## clean (111) surface of iridium, surface Ir atom (bonded to 9 Ir, and to Ir of the adsorbate; level with the adsorbate-free surface's top heavy atom; one of 2 alike) beside intact adsorbed (1,3-cyclohexadiene)(methylcyclopentadienyl)iridium, surface concentration Γ = 0.98 nm⁻²
r²SCAN+rVV10 results
remark: partly dissociated, with a bond stretched by over 18%
shortest Ir–Ir bond length: 2.67 Å
maximum bond distance r_max(Ir–Ir): 2.82 Å
bond length from surface Ir to adsorbate Ir: 2.65 Å